First-principles data

formula; space group; theory; calculated band gap [eV]
GaHS; P-6m2, No. 187; HSE06 hybrid DFT; 0.00